First-principles data

DFT (LDA) predicts that Ca$_{2}$ZrTiO$_{4}$S$_{2}$ (I4mm, no. 107) (at the lattice parameters of Pb$_{2}$ZrTiO$_{4}$S$_{2}$) has a calculated direct band gap of 2.007 eV.
vdW-DF-cx predicts that In$_{2}$Ga$_{3}$Sb$_{5}$ (indium gallium antimonide) (I$\bar{4}$m2, no. 119) has an atomic volume of 31.9 Å³ per atom.